First-principles data

[PBEsol] SrCaHg₄ [Cm] (remark: doubtful: the reference from which the result counts may be unsound): E_mix (ref. CaHg₂ and SrHg₂, both Imma) = 6.974 meV atom⁻¹
[HSE06] SrCa₃Hg₈ [Cm] (remark: doubtful: the reference from which the result counts may be unsound): E_mix (ref. CaHg₂ and SrHg₂, both Imma) = 6.899 meV atom⁻¹